Calculated properties

Compound  Symmetry  Method  Remark  Result
Mn5Ga  Cmmm  PBEsol  -  DOS near E_F (about ±0.2 eV) 0.991 states/eV per atom; spin polarization P close to the Fermi level 39.03 %; G_VRH 101.1 GPa; Hill Young's modulus E_H 263.9 GPa; maximum spin magnetic moment on a single atom 2.635 Bohr magnetons; Poisson's ratio (Voigt–Reuss–Hill average) 0.304
Mg3Hf2ZrIr3Al3  Imm2  PBEsol  doubtful  m_e* 1.22 m0
Mg3HgS2SeTe  Cm  MACE-MPA-0 (machine-learned potential)  -  V/N 28 Å3/atom
AsGaO2S  P4mm  r2SCAN  -  m_h* (harmonic average over directions) 0.568 m0